the reaction N2H4* → 2 NH2* on Hf/N-terminated HfN(100) by optB88-vdW//rev-vdW-DF2 (remark: the same calculation in rev-vdW-DF2 missed its lab check; the program warned about an electronic state) -> energy barrier for the surface reaction from the adsorbed initial state 0.19 eV, saddle-point energy with respect to the gaseous reactant -1.31 eV
a-In-Zn-O (cation ratio In:Zn = 1:2), O atom (bonded to 1 In and 3 Zn; 3.62 Å from the defect) at interstitial H (charge +1; as a hydroxyl; nearest metals Zn at 2.5 Å, In at 2.5 Å, In at 2.7 Å, In at 2.7 Å and In at 2.8 Å) by LAK on r2SCAN geometries (remark: such values missed their lab check; a learned potential made the glass) -> C_Q (e²qQ/h) of ¹⁷O -4.13 MHz
surface reaction Ti(HCl)(NH)_ads → Ti(NH)_ads + HCl_ads at the N/Ti-terminated (100) surface of TiN by rev-vdW-DF2 (remark: this method missed its lab check; freeing the products takes more than this barrier; only an estimate, as no saddle converged; a reactant or product has no intact minimum; further bonds break past the saddle) -> energy barrier for the surface reaction from the adsorbed initial state 0.32 eV
Br-atom loss on electron ionization of gaseous InH2Br (products: InH2⁺ + Br + 2 e⁻) by PBE0-D3(BJ)//ωB97X-D3(BJ) (remark: not checked against measurements) -> thermodynamic threshold (T = 0 K) 10.36 eV
gas-phase dissociative electron attachment e⁻ + AlMe2(SH) → AlMe(SH) + CH3⁻ by CCSD(T)//ωB97X-D3(BJ) (remark: not checked against measurements) -> thermodynamic threshold (T = 0 K) 3.47 eV
S-covered Ru(0001) at a coverage of 15.9 S atoms/nm², starting from the clean surface, reaction 1/2 S2(g) → S(surface), 0.76 nm² cell by RPBE//r2SCAN+rVV10 (remark: r2SCAN+rVV10 missed its lab check; a rebuilt layer, which a real surface needn't reach) -> mean reaction energy between zero coverage and this coverage -1.40 eV, mean reaction energy between 11.9 nm⁻² and this coverage -0.35 eV
ZrO2 (polar orthorhombic Pca2₁) doped with Y on 6.25% of the cation sublattice and charge-balanced by vacancies on 1.56% of O sites, (111) film at -3% biaxial strain, one quasi-random Zr30Y2O63 cell by r2SCAN+rVV10 -> Z*(Y), mean 4.00 e, Z*(Zr), mean 5.34 e, Z*(O), mean -2.67 e
a-Si3N4 with 4.3 NH2/nm² and 4.3 NH/nm², reaction [CH3O3S]* + HfCl4 → Cl* + [CH3O3S]HfCl3 at a full inhibitor layer of methanesulfonic acid (bound by MeSO3H + NH2* → CH3SO3* + NH3; 3.4 per nm²), 1.16 nm² cell, gas at 10 Pa by transition-state theory on r2SCAN+rVV10 (remark: not checked against measurements; from a constrained structure, not a true saddle; its edge-sharing tetrahedra may be unusually reactive; one patch of a glass that a learned potential made; the slab has a lower form; with estimated vibrations) -> log10 of the net turnover frequency in s⁻¹ at 150 °C, neglecting competing reactions -10.8, log10 of the net turnover frequency in s⁻¹ at 250 °C, neglecting competing reactions -6.5, log10 of the net turnover frequency in s⁻¹ at 350 °C, neglecting competing reactions -5.2
otherwise H-covered 4H-SiC(000-1) with bilayer steps, reaction H2(g) + Cl* → H* + HCl(g) (exchange with a surface group; the two bonds swap partners) at a surface Si atom at a step's edge, a neighbouring Si bears H, 2.62 nm² cell by transition-state theory on ωB97M-V//r2SCAN+rVV10 (remark: not checked against measurements) -> log10 of the reaction rate per free site in s⁻¹ from the gas at 1 Torr and 1100 °C -4.8, log10 of the reaction rate per free site in s⁻¹ from the gas at 1 Torr and 1350 °C -3.2, log10 of the reaction rate per free site in s⁻¹ from the gas at 1 Torr and 1600 °C -2.0
SiHI2 + H2 abstraction channel of the gas-phase H + SiH2I2 reaction by transition-state theory with Eckart tunneling on r2SCAN-D4//ωB97X-D3(BJ) -> common logarithm of the high-pressure limiting rate coefficient in cm³ molecule⁻¹ s⁻¹ at 100 °C -8.9, common logarithm of the high-pressure limiting rate coefficient in cm³ molecule⁻¹ s⁻¹ at 200 °C -9.0, common logarithm of the high-pressure limiting rate coefficient in cm³ molecule⁻¹ s⁻¹ at 300 °C -9.1, common logarithm of the high-pressure limiting rate coefficient in cm³ molecule⁻¹ s⁻¹ at 400 °C -9.1
gas-phase reaction VO(NH2)2⁻ → V(NH2)2 + O⁻ by ωB97M-V//ωB97X-D3(BJ) (remark: not checked against measurements; unsure, as CCSD(T) disagrees) -> dissociation energy at 0 K 5.84 eV
isolated O⁰–Rh⁰ atom pair, lowest electronic state found, head-on collision, by centre-of-mass energy by scalar-relativistic r2SCAN (remark: not checked against measurements) -> distance of closest approach at 1000 eV 0.4463 Å, distance of closest approach at 3000 eV 0.2909 Å
gas-phase dissociative ionization e⁻ + SiH2(OMe2) → SiH2⁺ + Me2O + 2 e⁻ by CCSD(T)//ωB97X-D3(BJ) (remark: not checked against measurements) -> thermodynamic threshold (T = 0 K) 9.93 eV
the reaction Ir(EtCp)(cod)* → Ir(cyclo[CCH2CH2CHCHCH2CH2CH])(EtCp)* + H* on Ir(111) precovered with 7.4 O per nm², 1.61 nm² cell, cod: 1,5-cyclooctadiene by RPBE//rev-vdW-DF2 (remark: it binds differently on the clean surface) -> ΔE_TS relative to the clean surface (gas-phase reference for both) 0.74 eV
amorphous SiO2 with 4.1 OH per nm², etch step (*O)3Si(OH) + HF(g) → (*O)2SiF(OH) + *OH (HF breaking the Si-O back bond), at a site where one Si atom starts bonded to O at 1.60, O at 1.63, O at 1.64, O at 1.64 Å, 1.45 nm² cell by ωB97M-V//r2SCAN+rVV10 with a CCSD(T) cluster correction (remark: r2SCAN+rVV10 missed its lab check on barriers; a higher saddle may lie on the way; one patch of a glass that a learned potential made; one site of one small amorphous model; the surface is metastable, as it has a lower form) -> forward activation barrier starting from the adsorbed reactant 1.46 eV, TS energy relative to separated reactants 0.89 eV, reverse reaction barrier 1.98 eV
otherwise clean GaAs(001)-c(4×4)α, reaction C2H5* → H* + C2H4(g) (β-hydride elimination; the group's β H atom goes to a surface Ga atom that is two bonds from its site) at the two atoms of one dimer (Ga-C2H5 and bare As), the dimer is the middle one of its block, 1.28 nm² cell by rev-vdW-DF2//r2SCAN+rVV10 (remark: not checked against measurements; a lower path may exist) -> forward reaction barrier, E_a,fwd 1.61 eV, backward barrier from the adsorbed products 0.36 eV, ΔE‡_overall, largest rise from any state to a subsequent one, desorption step included 1.73 eV
strontium-doped tetragonal HfO2 (space group P42/nmc) with Sr on 3.12% of its cation sites and compensating vacancies on 1.56% of its O sites, clamped to the polar phase's (111) plane at +2% biaxial strain, in its own lowest orientation, one quasi-random Hf31SrO63 cell by r2SCAN+rVV10 (remark: this method missed its lab check; the tetragonal cell is distorted, and is tetragonal only on average) -> average clamped static dielectric constant 29.0, clamped out-of-plane static dielectric constant, with the fourfold axis tilted about 55° from the normal 26.5, minimum principal value of the static relative permittivity tensor at fixed strain 19.7, second-largest principal static permittivity at constant strain 27.9, largest principal static dielectric constant at fixed strain 39.5
Si [Fd-3m], interstitial B at the perfect 60° dislocation, Burgers vector 1/2⟨110⟩, line along ⟨110⟩, glide plane (111), core structure: glide set, with a 5/7 ring and its core atoms paired along the line, one defect per 15.4 Å of line by DFT-r2SCAN -> shortest interatomic distance from B in the bulk crystal (charge state +1) 2.02 Å, Löwdin charge of B in the bulk, charge state +1 -0.68 e
gas-phase reaction Rh(thd)(C2H4)2 → Rh(thd)(C2H4) + C2H4, thd: 2,2,6,6-tetramethyl-3,5-heptanedionato by ωB97M-V//PBE0-D3(BJ) (remark: not checked against measurements) -> DH_298 (bond dissociation enthalpy) 164.4 kJ mol⁻¹, Gibbs energy change on reaction at 298 K and 1 bar 110 kJ mol⁻¹, Gibbs energy change on reaction at 500 K and 1 bar 73 kJ mol⁻¹, Gibbs energy change on reaction at 700 K and 1 bar 37 kJ mol⁻¹
a Si dangling bond (backed by three Si) with added F near the interface of Al2O3 on Si(001), 0.6 Å into the Si from interface 2, the lower (001) face of Si against Al2O3 by DFT-HSE06 (remark: one site in one model; shallow levels aren't counted; a lower structure may be missing) -> equilibrium charge state for any Fermi level position in the Si gap 0.00 e
gaseous SiMeCl3, name: trichloro(methyl)silane by ωB97X-D3(BJ) -> energy of zero-point vibrations 1.168 eV, harmonic frequency of the softest vibrational mode 155 cm⁻¹, highest ν_harm 3164 cm⁻¹
one Rh atom on free-standing monolayer 1H-MoTe2 with two Te vacancies, one in each face and as close as they can be, where it lands by r2SCAN+rVV10 -> Bader partial charge of rhodium -0.27 e, site-projected moment of Rh (Hirshfeld scheme) 0.79 μ_B, net spin magnetization 1 μ_B, nearest-neighbour Rh–Mo distance 2.57 Å
the aqueous reaction HF + Si(OH)3(NH2) → NH3 + SiF(OH)3, undissociated molecules at 1 mol/L in pure water, no explicit solvent by LC-ωPBE-D3(BJ)/SMD//B3LYP-D4 (remark: checked against only a few measurements; the continuum hydrates HF too weakly) -> Gibbs free energy of reaction at 25 °C -74.2 kJ mol⁻¹
Rh-on-Rh(111) thermal ALD (Rh(C5H4Et)(cod) → CH3CH2OH), doses: 10 Pa for 2 s then 100 Pa for 10 s, with 5 s purges, cod: 1,5-cyclooctadiene by a mean-field microkinetic model on rev-vdW-DF2 (worse than guessing on published processes) (remark: this model missed its lab check; the model has no sink for the precursor's carbon, so any that stays limits growth; no growth of Rh, with solid C favoured; that may be false, as this functional puts deposition too far uphill) -> net growth per cycle (GPC) of Rh at 100 °C 0.00 atoms/nm², net growth per cycle (GPC) of Rh at 200 °C 0.00 atoms/nm², net growth per cycle (GPC) of Rh at 300 °C 0.00 atoms/nm², net growth per cycle (GPC) of Rh at 400 °C 0.00 atoms/nm²